When WMoRuRh (No. 123) (4 + 4 superlattice) is calculated with DFT (PBEsol), the volume is 14.4 Å^3/atom.

When TaFe4Zn (No. 216) is calculated with DFT (LDA), the B0 is 240 GPa.

When LaYAg2 (Fm-3m) is calculated with mBEEF (remark: doubtful: it includes the strain energy of another functional's geometry), the enthalpy of formation is -0.38 eV per atom.

When BaCoRhAs2 (I-4m2) is calculated with OFR2 (remark: doubtful: it includes the strain energy of another functional's geometry), the enthalpy of formation is -0.74 eV per atom.

When SmInTeSe (No. 160) (1 + 1 superlattice) is calculated with DFT (PBEsol), the volume is 30.0 Å^3/atom.

When Co2HfSiGe (I4mm) (1 + 1 superlattice) is calculated with DFT (r2SCAN), the theoretical density is 9.713 g/cm3, the nearest-neighbor distance averaged over all atoms is 2.356 Å, the cell length a is 3.732 Å, the lattice parameter c is 9.750 Å, the average distance from Si to its 5 nearest neighbors is 2.234 Å and the average distance from Ge to its 5 nearest neighbors is 2.312 Å.

We ran PET-MAD-S 1.6 (machine-learned potential) on Sn2Pb2SSeTe2 (R-3m) (4 + 4 superlattice) and found that its B0 is 44 GPa.

When TaIrP (No. 62) is calculated with v2-sregTM, the calculated band gap is 0.00 eV.

When InSnCu2 (No. 187) (1 + 1 superlattice) is calculated with DFT (PBEsol), the B0 is 92 GPa.

When Au (gold) (No. 191) is calculated with rSCAN, the N(E) within ~0.4 eV of EF is 0.259 states/eV per atom.

We ran MACE-MPA-0 (machine-learned potential) on ordered CoTe0.5Se0.5S (No. 4) (2 + 2 superlattice) and found that its B0 is 107 GPa.

We ran DFT (PBEsol) on YRuPd (No. 74) and found that its cell length a is 5.023 Å, its b-axis lattice constant is 5.343 Å, its lattice parameter c is 7.891 Å, its theoretical density is 9.296 g/cm3, its nearest-neighbor distance averaged over all atoms is 2.727 Å and its average distance from Y to its 16 nearest neighbors is 3.153 Å.

When Pb3SnTe4 (No. 12) is calculated with LAK (remark: doubtful: it includes the strain energy of another functional's geometry), the enthalpy of formation is -0.38 eV per atom.

When ZrNbCN (Pmma) is calculated with DFT (PBEsol), the N(E) within ~0.4 eV of EF is 0.300 states/eV per atom.

We ran PET-OMat-S (machine-learned potential) on Cu4NiAg (No. 38) and found that its elastic Debye temperature θD is 322.1 K.

When SnPbO2 (Pma2) (1 + 1 superlattice) is calculated with r²SCAN+rVV10, the volume is 18.3 Å^3/atom.